Computed values

With HSE, we obtain for tetragonal potassium lead oxide (K6PbO5) (I4mm, No. 107) a calculated energy gap of 2.78 eV.
With r2SCAN+rVV10, we obtain for triclinic C20H20Cl2N2O4 (P-1, No. 2) a bandgap pressure coefficient α_P of -29.2 meV/GPa, a calculated ∂E_g/∂(ln V) of 0.42 eV, a calculated volume deformation potential of the minimum direct band gap of 0.43 eV and a hydrostatic bulk modulus of 14.4 GPa.
With r²SCAN, we obtain for orthorhombic Ni-Rh compound Ni2Rh (Immm, No. 71) a CIE L* of 87, an a* of 1, a CIELAB b* (+ yellow, − blue) of 0.00 and a C* of 1.
Calculations on tetragonal lanthanum indium antimonide (LaIn2Sb) (P4/mmm, No. 123) with r2SCAN+rVV10 yield an electronic DOS at the Fermi energy of 0.51 per eV per atom.
With HSE, we obtain for rhombohedral potassium sodium mercury phosphide (K2Na2HgP2) (R-3m, No. 166) a calculated energy gap of 1.68 eV.
With HSE, we obtain for orthorhombic sodium lithium palladium selenide (NaLiPdSe2) (Cmc2_1, No. 36) a calculated energy gap of 1.49 eV.
Calculations on SrYAl4 (F-43m) with r²SCAN yield a C11 of 138 GPa, a C12 of 31.1 GPa and a C44 of 48.7 GPa.
With r²SCAN, we obtain for KPd2(PO4)3 (R-3) an E(VB) − E(VB−1) of 0.00 eV.
With r²SCAN, we obtain for orthorhombic Sc4GaGeN (Cmcm, No. 63) a shortest Sc–N distance of 2.12 Å, a shortest Sc–Ga distance of 2.82 Å and a shortest Sc–Ge distance of 2.82 Å.
Calculations on monoclinic Na4Lu(CO3)3F (Cc, No. 9) with r²SCAN yield an average volume per atom of 11.8 Å^3/atom.
Calculations on CuV3(PO4)6 (R3) with r²SCAN yield a C15 of 1.2 GPa.
With r²SCAN, we obtain for tetragonal Ni7ZnSb2As2 (I4/mmm, No. 139) a formation enthalpy of -0.16 eV per atom.
Calculations on orthorhombic rubidium cadmium gold sulfide (RbCdAuS2) (Pcca, No. 54) with r2SCAN+rVV10 yield a S 3p PDOS per atom integrated over occupied states of 5.1 and a band center ε_3p − E_VBM of occupied S states of -2.39 eV.
With r²SCAN, we obtain for TiCr2Pt9 (P4/mmm) a density of states at the Fermi level with spin-orbit coupling of 0.96 per eV per atom and a cohesive energy including spin-orbit coupling of 5.36 eV per atom.
With r²SCAN, we obtain for La3Ni4Cu2 (C2/m) an average Bader volume of La of 22.0 Å³, an average Bader volume of Ni of 18.5 Å³ and an average Bader volume of Cu of 18.1 Å³.
Calculations on monoclinic calcium ruthenium nitride (CaRuN3) (P2/m, No. 10) with r²SCAN yield a C44 of 20.8 GPa, a C55 of 77.3 GPa, a C66 of 40.8 GPa, a C15 of -8.3 GPa, a C25 of -22.6 GPa and a C35 of -31.7 GPa.